Simulation summary

We ran r2SCAN+rVV10, without spin-orbit coupling, over all directions on bismuth scandate (BiScO3) (R3c) and found that its effective mass of electrons is 0.69 m_e.
We ran HSE06 with spin-orbit coupling where it matters, over all directions on BeSnP2 (I-42d) and found that its effective mass of electrons is 0.35 m_e.
We ran HSE06 with spin-orbit coupling where it matters, over all directions on ZnGa2GeN4 (I-4) and found that its effective mass of electrons is 0.21 m_e.
When calcium chloride iodide (CaICl) (C2/m) is calculated with HSE06 with spin-orbit coupling where it matters, over all directions, the effective mass of electrons is 0.96 m_e.